Calculated properties

crystal & case & theory & remark & energy with respect to the bulk monoclinic (P21/c) phase and isolated H$_2$O at 0 K [meV per cation] & total energy of the corresponding bulk phase relative to the bulk m-phase (P21/c) [meV per cation] \\
\hline
free-standing (100) slab of nonpolar orthorhombic (Pbcn) Hf$_{0.5}$Zr$_{0.5}$O$_2$ with 6 cation layers & indices based on a 4.9 × 5.7 × 5.2 Å unit cell, layered Hf/Zr ordering, 1 adsorbed H$_2$O per face, 30 Å² surface cell & one-shot HSE06 on r²SCAN+rVV10 orbitals and geometries & not checked against measurements & 365.8 & 82.2 \\